formula	space group	system	method	remark	result
trigonal CoAs2O6(11-20)	P-31m, trigonal	7.2 Å film	HISS	not the ground state	net magnetization 0.33 μ_B/atom
hexagonal Zr4ZnInC2(11-20)	P-6m2, hexagonal	6.6 Å film	r2SCAN meta-GGA	-	surface formation energy 1.83 J/m²
2H-SiC	P63mc	W substituting for Si, 1 in 36	r2SCAN meta-GGA	doubtful	maximum local spin moment 0.898 μB
orthorhombic W2TiMoSe8	Pmm2, orthorhombic	neutral V_Se (next to 2 Ti and 1 W), 24-atom cell	GFN1-xTB (tight binding)	doubtful: it relaxed to a cell whose proportions differ from the given one's by over 8%	density of states within about 0.4 eV of the Fermi energy 0.449 states/eV per atom
tetragonal Sr2IrN2(001)	I4/mmm, tetragonal	12.4 Å film	r2SCAN meta-GGA	-	surface formation energy 0.76 J/m²
β-Sr2SiO4	-	Be_Si, 1 in 4	SevenNet-0 (machine-learned potential)	-	energy of substitution 5.66 eV
LaPdSb2	-	(100) surface slab, about 9 Å thick	DFT (PBEsol)	-	density of states within about 0.2 eV of the Fermi energy 0.715 states/eV per atom
rhombohedral Y3C2(11-20)	R-3m, rhombohedral	9.0 Å film	DFT (PBEsol)	-	surface formation energy 1.56 J/m²
cubic Ba2SrSeO6	Fm-3m, cubic	P_O, 1 in 24	r2SCAN meta-GGA	-	total magnetic moment per cell 1 μB; maximum local spin moment 0.350 μB
trigonal CoNi3Cu2(0001)	P-3m1, trigonal	18.2 Å film	HSE06 hybrid DFT	doubtful: it includes the strain energy of another functional's geometry	surface formation energy 1.38 J/m²
hexagonal Mg2Mo3O8	P6_3mc, hexagonal	-	AM05	doubtful: it includes the strain energy of another functional's geometry	E_f -2.16 eV per atom
monoclinic Ti4GaGe7	C2, monoclinic	neutral V_Ti (next to 10 Ge), 48-atom cell, from the pure elements	HSE06 hybrid DFT	doubtful: it includes the strain energy of another functional's geometry	energy of formation 3.04 eV
HfAs	Cmcm	(001) surface, 17.5 Å film	r2SCAN+SOC	-	density of states within about 0.2 eV of the Fermi energy 0.333 states/eV per atom
orthorhombic ordered Mg0.5Cd0.5S(100)	Pna2_1, orthorhombic	3.5 Å film	HSE06 hybrid DFT	-	surface formation energy 0.36 J/m²
Pb5Sn2S7	P-1	(010) surface, 13.0 Å film	r2SCAN meta-GGA	-	ionization potential 4.44 eV
MnAl12	Im-3	Bi substituting for Mn, 1 in 4	r2SCAN+rVV10	-	energy of substitution 5.22 eV
tetragonal Hf2Ta2NbC5(110)	I4/mmm, tetragonal	9.0 Å film	r2SCAN meta-GGA	-	average nearest-neighbor distance 2.173 Å; z_max − z_min of the slab's atomic positions 6.866 Å; shortest interatomic distance d_min 2.044 Å
orthorhombic Hf3AlN	Cmcm, orthorhombic	-	HSE06 hybrid DFT	-	density of states within about 0.4 eV of the Fermi energy 0.380 states/eV per atom
rhombohedral ordered Hg0.75Zn0.25Se0.5Te0.5(11-20)	R3m, rhombohedral	8.8 Å film	HSE06 hybrid DFT	-	calculated minimum direct band gap 1.521 eV
tetragonal MoRu3Si2(101)	P4/mmm, tetragonal	11.0 Å film	MS1	-	workfunction 4.33 eV
hexagonal MgLaCu2(10-10)	P6_3/mmc, hexagonal	4.0 Å film	r2SCAN+SOC	doubtful: it includes the strain energy of another functional's geometry	surface formation energy 1.29 J/m²
cubic Zr3N4	-	K_Zr, 1 in 12	BEEF-vdW	-	energy of substitution 6.96 eV
In2TiO3	Pnma	(100) surface, 6.0 Å film	DFT (PBEsol)	-	surface formation energy 0.36 J/m²
SnPtS2Se2	-	neutral V_Se (next to 1 Pt and 2 Sn) in a sheet, 36-atom cell	HSE06 hybrid DFT	doubtful	electron affinity χ 4.32 eV
orthorhombic VSnS4	Imma, orthorhombic	-	DFT (PBEsol)	-	K_0 39 GPa
monoclinic Cs4Co2SeS3F2	Cm, monoclinic	-	HSE06 hybrid DFT	doubtful	reciprocal of the direction-averaged inverse hole effective mass 1.450 m₀
monoclinic RbNaCdO2(001)	C2/c, monoclinic	4.8 Å film	DFT-LDA	-	electron affinity χ 2.04 eV
tetragonal ScHfSb	P4/nmm, tetragonal	Mg_Sc, 1 in 8	DFT (PBEsol)	-	density of states within about 0.4 eV of the Fermi energy 0.736 states/eV per atom
tetragonal CrCuAl(100)	P4/nmm, tetragonal	8.8 Å film	DFT (PBEsol)	-	surface formation energy 2.51 J/m²
orthorhombic Pt3Ge2	Cmcm, orthorhombic	Sc_Ge (7-fold site), 1 in 12	optPBE-vdW	doubtful: it includes the strain energy of another functional's geometry	energy of substitution -1.32 eV
orthorhombic Mg2NiGa3(010)	Cmcm, orthorhombic	4.2 Å film	DFT-LDA	doubtful: it includes the strain energy of another functional's geometry	surface formation energy 1.23 J/m²
Mg4Pd2GaAl	P-6m2	(11-20) surface, 4.4 Å film	HSE06 hybrid DFT	doubtful	density of states within about 0.2 eV of the Fermi energy 0.623 states/eV per atom